4H-SiC [P63mc], H migration by the interstitial mechanism, path: the lowest for long-range travel within one plane, charge -1 by DFT-HSE06 (remark: a rival form or path lies close; not checked against measurements) => migration volume ΔVm = ∂Em/∂P 2.6 Å3, dE_m/dε for in-plane biaxial strain, (001) plane (ε > 0 in tension) -58 meV/%, lower limit over orientations of the slope of hopping barrier versus tensile strain, uniaxial loading along [100] -43 meV/%, max. dE_m/dε over orientations (uniaxial stress ∥ [100], tensile ε > 0) -13 meV/%
HZO (HfZrO4) [Pc], interstitial Ga (Ga(i)) diffusion, an ordered alloy, path: the lowest for long-range travel along one line, charge +3 by DFT-HSE06 (remark: a rival form or path lies close; not checked against measurements) => migration volume ΔVm = ∂Em/∂P -2.2 Å3, dE_m/dε for in-plane biaxial strain, (001) plane (ε > 0 in tension) 76 meV/%, strain derivative of the migration barrier for uniaxial stress along [100] (tensile strain positive) 31 meV/%
HfO2 [Pca21], Si migration by the vacancy mechanism, path: the lowest for long-range travel along one line, on Hf's site, paired with a vacancy of Hf, charge -4 by DFT-PBEsol (remark: a rival form or path lies close; not checked against measurements) => migration volume ΔVm = ∂Em/∂P -9.7 Å3, dE_m/dε for in-plane biaxial strain, (001) plane (ε > 0 in tension) 249 meV/%, strain derivative of the migration barrier for uniaxial stress along [100] (tensile strain positive) 51 meV/%
beta-Ga2O3 [C2/m], Sc migration by the vacancy mechanism, path: the lowest for long-range travel along one line, on Ga's site, paired with a vacancy of Ga, charge -3 by DFT-HSE06 (remark: depends on the cell's size; a rival form or path lies close; not checked against measurements) => migration volume ΔVm = ∂Em/∂P 4.6 Å3, dE_m/dε for in-plane biaxial strain, (001) plane (ε > 0 in tension) 51 meV/%, strain derivative of the migration barrier for uniaxial stress along [100] (tensile strain positive) 78 meV/%